[r²SCAN+rVV10] Sr6Bi3O (Cmc21): heat of formation = -1.36 eV per atom
[r²SCAN] trigonal AlO6PSn (P312): heat of formation = -2.34 eV per atom
[r²SCAN+U] monoclinic Cd2MnNiO4 (P2/c): heat of formation = -1.42 eV per atom
[r²SCAN] orthorhombic Hf2O6Ti (Pbcn): heat of formation = -3.65 eV per atom
[r²SCAN] monoclinic FO4Tm3 (C2/m): heat of formation = -4.00 eV per atom
[r²SCAN] orthorhombic HfSbTa (Pnma): heat of formation = -0.37 eV per atom
[r²SCAN] tetragonal HgPd3Zr2 (P4mm): heat of formation = -0.68 eV per atom
[GGA-PBEsol] Rb6BaSnNb6O21 (R3): heat of formation = -2.50 eV per atom
[r²SCAN+D4] orthorhombic HN2PTh2 (Cmcm): heat of formation = -1.54 eV per atom
[GGA-PBEsol] BSZr2 MAX phase: heat of formation = -1.30 eV per atom
[r²SCAN] Ta3VMo2Si12 (C222), no spin: heat of formation = -0.43 eV per atom
[r²SCAN+rVV10] rhombohedral Te (tellurium) (R-3m): heat of formation = 0.07 eV per atom [experiment: Te (amorphous): formation enthalpy = 2.7 kcal/mol (298 K, relative to crystalline Te)]
[r²SCAN+rVV10] cubic Ba2BiMgO6 (Fm-3m): heat of formation = -2.26 eV per atom
[rev-vdW-DF2] TlBa2BiAsF5 (P3m1): heat of formation = -2.70 eV per atom
[GGA-PBEsol] rhombohedral B2Hf2N (R-3m): heat of formation = -1.36 eV per atom
[r²SCAN] monoclinic HfO11Ta2Zr2 (C2): heat of formation = -3.44 eV per atom